When the Mn_Ga-Sn_Ga complex in hexagonal GaN (charge +1, spin 2, about C1 symmetry, nucleus: N with 2 Ga at 1.94 to 1.95 Å, 1 Sn at 2.02 Å and 1 Mn at 2.06 Å, 2.06 Å from the atom with the most spin) is calculated with DD-PBE0 on HSE06 geometries, the isotropic ¹⁴N hfcc is 5.30 MHz, the ¹⁴N anisotropic hyperfine constant b (A∥ = a + 2b) is 0.81 MHz, the ¹⁴N nuclear quadrupole coupling constant is -1.57 MHz and the Voronoi spin population of the atom is 0.085 electrons.
We ran transition-state theory on r²SCAN+rVV10 on the reaction Zn-O + NH3 → Zn-NH2 + H-O of one molecule with one Zn-O bond in amorphous Zn2SiO4 network (at one typical 2.07 Å bond of the attacked ZnO4 unit, leaving-group O attached to 1 Si and 3 Zn, its other bonds at 98°, 113° and 121° to this one) (remark: not checked against measurements; a learned potential made the glass; other bonds change too; includes the molecule's move from another atom, where it may react more easily; rough, as the saddle's unstable mode wasn't resolved; no tunnelling or back reaction) and found that its log10 of the attempt frequency in s⁻¹ at 25 °C, including the zero-point energy factor is 14.7 and its log10 of the attempt frequency in s⁻¹ at 400 °C, including the zero-point energy factor is 13.7.
We ran DFT (r2SCAN) on Rh interstitial in a-Zr2Al2O7 (charge state -1, ground-state site in each structural model, averaged over models) (remark: a learned potential made the glass) and found that its atoms-in-molecules (AIM) charge on Rh is -0.41 e and its net spin moment is 0.0 μB.
When the Ca_Al-S_N complex in wurtzite AlN (P63mc) (charge +1, spin 1/2, about Cs symmetry, nucleus: Al with 4 N at 1.87 to 1.90 Å, 4.51 Å from the atom with the most spin, mean of 2 alike) is calculated with hybrid DFT (HSE06), the ²⁷Al CQ is -3.07 MHz, the EFG asymmetry parameter η is 0.54, the Voronoi spin population of the atom is 0.005 electrons, the atomic p spin population ρp (PAW sphere) is 0.004 electrons and the atomic d spin population ρd (PAW sphere) is 0.002 electrons.
When an O atom (bonded to 2 In and 1 Ga at 1.89 to 2.16 Å) in amorphous In-Ga-Zn oxide (In:Ga:Zn = 3:2:1) (defect-free, quenched sample 8) is calculated with HSE06 on r²SCAN geometries (remark: such values missed their lab check; a learned potential made the glass), the ¹⁷O C_Q is 4.03 MHz.
When the Zn-precovered Ru(0001) slab (15.7 Zn atoms/nm²) with adsorbed Ru(acac)3 (1.59 nm² cell, acac: acetylacetonate) is calculated with rev-vdW-DF2, the net adsorbate charge (Bader partitioning of the electron density) is 0.01 e, the change in work function due to adsorption is -0.69 eV and the highest-frequency harmonic mode of the adsorbate is 3107 cm⁻¹.
We ran binary-encounter-Bethe (BEB) theory on G0W0 levels//ωB97X-D3(BJ) on gaseous IrOCl2 (name: dichlorooxoiridium) (remark: not checked against measurements) and found that its total ionisation cross section σ_ion for 10 eV electrons is 0.00830 Å², its total ionisation cross section σ_ion for 12 eV electrons is 0.430 Å², its total ionisation cross section σ_ion for 15 eV electrons is 1.86 Å², its total ionisation cross section σ_ion for 20 eV electrons is 5.02 Å², its total ionisation cross section σ_ion for 30 eV electrons is 9.29 Å² and its total ionisation cross section σ_ion for 50 eV electrons is 12.8 Å².
When the band of the Si-H stretch of SiH bonded to three Si (5 modes per cell) at the reacting site before the step Si-H* + Hf(MeCp)2Me(OMe) → Si-Hf(MeCp)2(OMe)* + CH4 on (2×1)-reconstructed Si(100) surface with each dimer atom capped by a single H (1.2 nm² surface cell) is calculated with rev-vdW-DF2, the average interatomic distance in the bonds that stretch is 1.505 Å.
When S_As in luzonite-type Ga0.75Al0.25As (ordered phase of the alloy) is calculated with DD-RSH-CAM (remark: this method missed its lab check), the upper limit of the stable charge-state range is 1 e and the lowest stable charge state q is 0.00 e.
We ran r²SCAN molecular dynamics on the recoil ejection of Hf from the surface of amorphous HfO2 with 6.7 OH per 100 Å², then with 3.3 OH per 100 Å² replaced by Br (kick along the outward normal to the Hf atom, which has 5 Hf-O and 2 Hf-Br bonds to the surface and lies 3.55 Å below the highest atom, 1.19 nm² cell at 0 K, one trajectory after a recoil of 22.43 eV, the departing fragment being the kicked atoms with any ligands that hung on them, less any that have broken away) (remark: may be off, as the trajectory didn't conserve energy well; a learned potential made the glass) and found that its μ of the departing fragment within its integration spheres at 11.8 fs is 0.00 μB, its μ of the departing fragment within its integration spheres at 22.3 fs is 0.00 μB, its μ of the departing fragment within its integration spheres at 35.8 fs is 0.00 μB, its μ of the departing fragment within its integration spheres at 49.3 fs is 0.00 μB, its μ of the departing fragment within its integration spheres at 64.64 fs is 0.00 μB and its μ of the departing fragment within its integration spheres at 80.17 fs is 0.00 μB.
When bare Ir(100) following sulfur adsorption, 13.6 × 10¹⁴ cm⁻² S added (1.18 nm² supercell) is calculated with r²SCAN+rVV10 (remark: a rebuilt layer, which a real surface needn't reach; from a provisional projection), the mean ICOHP for S-Ir pairs where the added S binds to 3 Ir is -3.24 eV and the mean ICOBI per S–Ir bond, added S with 3 Ir neighbors is 0.52.
When an oxygen vacancy close to the interface between SiO2 and the polar faces of 4H-SiC (model 3) (3.8 Å into the amorphous SiO2 from interface 1, the Si face, (0001), of 4H-SiC against SiO2, at a site bonded to 2 Si, Fermi level at the VBM of 4H-SiC, against O2 molecules) is calculated with DFT (r2SCAN) (remark: one site in one model; includes a wider rearrangement of the stack; its rebonding leaves an atom further out short of a bond; not converged with the cell's size; not checked against measurements), the E_form(q = +2) is 4.29 eV.
When Au_i in rutile GeO2 (P42/mnm) (most stable configuration on the diffusion path) is calculated with hybrid DFT (HSE06) (remark: not checked against measurements), the lowest principal value of the defect elastic dipole, q = +3, Fermi energy at the valence-band maximum (expansion positive) is 33.4 eV, the elastic dipole tensor, middle principal component, q = +3, EF at VBM, positive if the defect expands the lattice is 43.4 eV and the largest eigenvalue of the defect force-dipole tensor at charge +3, with the Fermi level at the valence band edge (positive when the defect expands the lattice) is 46.2 eV.
When an O dangling bond (backed by one Ge) near the interface of GeO2 on Ge(110) (1.6 Å into the amorphous GeO2 from interface 1) is calculated with hybrid DFT (HSE06) (remark: one site in one model; the defect moves or rebonds away from this site; a nearby site is lower; a lower state of another sort isn't counted; its rebonding leaves an atom further out short of a bond; this method missed its lab check; includes rebonding), the defect level for the vertical transition from charge 0 to -1, measured from the germanium valence band edge is 0.34 eV, the defect level for the vertical transition from charge -1 to 0, measured from the germanium valence band edge is -0.26 eV and the 1D configuration coordinate offset ΔQ, charge states 0/-1 is 16.1 amu^½ Å.
When the transition state of the gas-phase protolysis Si(CH3)3(N(CH3)2) + PH3 → CH3Si(CH3)2PH2 + HN(CH3)2 (on the singlet potential energy surface) is calculated with ωB97X-D3(BJ), the absolute value of the imaginary frequency is 155 cm⁻¹ and the net Hirshfeld charge on the first reactant moiety is 0.33 e.
We ran LAK on r²SCAN geometries on an O atom (bonded to 1 In, 1 Ga and 1 Zn; 3.19 Å from the defect) at an O vacancy holding two H (charge +2; as one H on metal and a hydroxyl; the missing O was bonded to 1 In, 1 Ga and 1 Zn; nearest metals Ga at 1.7 Å, In at 2.3 Å, Zn at 2.4 Å, In at 3.3 Å and Zn at 3.4 Å) in a-InGaZnO (In:Ga:Zn = 2:1:2) (remark: such values missed their lab check; a learned potential made the glass) and found that its ¹⁷O C_Q is 4.95 MHz.
We ran DFT (r2SCAN) on Mn_N in TaN (P-6m2) (rich limits from the elemental reference phases or the onset of spontaneous vacancy formation, neglecting secondary compound phases) (remark: not checked against measurements) and found that its solution energy of Mn under Ta-rich conditions, relative to bulk Mn is 5.74 eV and its solution energy of Mn under N-rich conditions, relative to bulk Mn is 8.39 eV.
We ran rev-vdW-DF2 on an adsorbed silver cluster of 4 atoms on single-layer MoSe2 (putative global minimum, unreacted with the surface) (remark: the same calculation in r2SCAN+rVV10 missed its lab check) and found that its Eb = [n E_adatom/slab − E_cluster/slab − (n − 1) E_slab]/n is 0.82 eV, its formation energy per atom relative to the bulk metal is 1.25 eV, its per-atom atomisation energy of the adsorbed cluster into gas-phase atoms, leaving the clean slab is 1.51 eV and its ΔE of fission into supported clusters of size 2 and 2 is 1.14 eV.
We ran DD-PBE0 on HSE06 geometries on the Al_Si-Al_Si complex in 3C-SiC (3C polytype, charge -1, spin 1/2, about C2v symmetry, nucleus: C with 3 Si at 1.85 to 1.87 Å and 1 Al at 2.01 Å, 3.13 Å from the atom with the most spin, mean of 2 alike) and found that its ¹³C Fermi contact term a is 16.9 MHz, its ¹³C anisotropic hyperfine parameter b (A∥ = a + 2b) is 12.1 MHz and its Voronoi spin population of the atom is 0.117 electrons.
When a neutral As atom on Ge's site in clean Ge(001)-2x1 with its in-plane lattice constant changed by −3.0% (1.20 nm² supercell) is calculated with RPBE//r²SCAN+rVV10 (remark: r2SCAN+rVV10 missed its lab check), the segregation energy from layer 9 to layer 2, negative if favorable is -0.92 eV.
We ran ωB97X-D3(BJ) on gaseous RuO(OH)3F and found that its electric dipole moment is 2.19 D.
When crystalline ZnTe (F-43m) containing 6.25 Ga_Zn impurities per hundred Zn sites (1.1×10²¹ cm⁻³) (periodic dopant array, charge state q = 0, cell fixed to the undoped r2SCAN+rVV10 lattice, no SOC) is calculated with TASK on r²SCAN geometries (remark: not checked against measurements), the calculated mean energy of the minority-spin Ga s level in the gap (above the valence band edge) is 2.47 eV, the calculated bottom of the minority-spin Ga s level in the gap (above the valence band edge) is 2.21 eV, the calculated top of the minority-spin Ga s level in the gap (above the valence band edge) is 2.56 eV, the filling of the minority-spin Ga s level in the gap is 0.0 % and the share on Ga of the minority-spin Ga s level in the gap is 34 %.
When the band of the Si-O stretch of OH bonded to Hf and Si (one mode per cell) at the reacting site after the step Hf-O-H* + SiH(NMe2)3 → Hf-O-SiH(NMe2)2* + HNMe2 (earlier: HfCl4 binds at O-H and loses Cl as HCl, then H2O replaces the grafted group's Cl with OH, releasing HCl (three times)) on α-cristobalite SiO2(101) with 4.9 single silanols per nm² (1.6 nm² cell) is calculated with DFT-PBEsol (remark: not checked against measurements; the product may have lower forms; rough, from few k-points), the in-plane IR intensity per cell (x + y) is 280 km/mol.
When MoF5 adsorbed on the Cl-precovered (6.5 nm⁻²), Si-terminated (112) surface of tetragonal MoSi2 (supercell area of 1.24 nm²) is calculated with rev-vdW-DF2 (remark: this method missed its lab check on clean surfaces; the surface itself rearranges; the layer rearranges into a higher form than its reference, and a lower one may exist; may include a further rebuilding of the surface; it binds differently on the clean surface), the ΔE_ads relative to the clean surface (positive = weaker adsorption) is 1.55 eV.
We ran DFT (r2SCAN) on dissolved Sn in Pd2Si (P-62m) (rich limits set by the pure elements or spontaneous vacancies, ignoring other compounds) (remark: not checked against measurements; a lower, disordered structure isn't counted; this route is in doubt) and found that its equilibrium interstitial diffusion activation energy Q in the Pd-rich limit, measured from its lowest-energy site is 5.14 eV and its equilibrium interstitial diffusion activation energy Q in the Si-rich limit, measured from its lowest-energy site is 3.07 eV.
We ran HSE06 on r²SCAN+rVV10 geometries on 2H-MoTe2 (space group P63/mmc) with Se replacing 2.08% of the Te atoms (5.4×10²⁰ cm⁻³) (neutral dopants periodically arranged in the layered bulk, cell fixed to the undoped r2SCAN+rVV10 one, spin-orbit interaction omitted) (remark: not checked against measurements) and found that its valence-band shift ΔEv relative to the undoped crystal, aligned at the host cores is 0.005 eV, its unfolded weight at the valence band edge Ev is 100 %, its fraction of the valence band edge state on selenium is 0.6 %, its doping-induced conduction band edge shift (aligned at the host cores) is 0.010 eV, its fraction of spectral weight preserved at the conduction band edge is 99 % and its projection of the CBM state onto Se is 0.4 %.
We ran one-shot HSE06 on r²SCAN+rVV10 orbitals and geometries on a free-standing (100) film of 6 cation layers cut from polar orthorhombic (Pca21) Hf0.5Zr0.5O2 (polar axis c, Hf and Zr in alternate planes, 1×2 cell, bare, doped with 1 Mg for Hf and 1 O vacancy per 51 Å² cell, dopants in the second cation layer at the face with the lower vacuum level before doping) (remark: the same calculation in r2SCAN+rVV10 missed its lab check; the doped film is only metastable with the dopants in the middle; includes a rearrangement of a face with the dopants in the middle) and found that its energy of segregation from the centre of the film (negative if favourable) is -0.718 eV per Mg.
We ran hybrid DFT (HSE06) on a Si dangling bond with three Si back-bonds in the near-interface region of Si(001) covered by HfO2 (0.7 Å into the Si from interface 2, the lower (001) face of Si against HfO2, total charge 0, reaction: Si• + H2S → Si-SH + H) (remark: one path at one site in one model; the released atom ends up bonded, not free; the reactants have a lower arrangement; not checked against measurements) and found that its initial-state energy, EIS, with the lone neutral dangling bond and H2S in the gas phase as the energy zero is 0.49 eV.
We ran HSE06 (relaxed in HSE06) on a-In-Nb-O (In:Nb = 5:1) containing an H_i defect (remark: a learned potential made the glass; not checked against measurements; some of its traps are shallow in r2SCAN, and may ionise in a larger cell) and found that its std. dev. across sites of the relative energy of OH with two neighboring trapped electrons vs. the hydride (charge -1) is 0.36 eV.
We ran HISS on N substituting for O, with H added, near the a-Al2O3/a-InGa3Zn2O8 interface (in the amorphous InGa3Zn2O8, 6.3 Å away from interface 1) (remark: one site in one model; not checked against measurements) and found that its binding energy of H relative to a free H atom (positive if bound), charge state +1 before and after binding is 3.67 eV, its binding energy of H relative to a free H atom (positive if bound), charge state 0 before and after binding is 4.52 eV and its energy gain on capture of a free H atom (positive if bound), Fermi level at the a-InGa3Zn2O8 conduction band minimum is 3.21 eV.
We ran DFT (r2SCAN) on Cl at a vacancy of Al near Al on Sc's site in ScAl (Pm-3m) (remark: may depend on the cell's size) and found that its point-defect relaxation volume from a 216-site supercell calculation is 7.2 Å^3, its distance from the point-defect atom to the closest aluminum atom is 2.44 Å and its Bader charge of the Cl defect atom is -1.15 e.
We ran r²SCAN-D4/SMD//B3LYP-D4 on the aqueous cleavage of the Si-H bond of SiH2(OH)-H by HF2⁻ (3 further explicit waters, etchant at 1 mol/L, associative path) (remark: this method missed its lab check) and found that its activation free energy at 25 °C (largest rise from the reactants or any earlier minimum) is 38.6 kJ mol⁻¹ and its log10 k (Eyring, per bond, k in s⁻¹, 25 °C, 1 M etchant) is 6.0.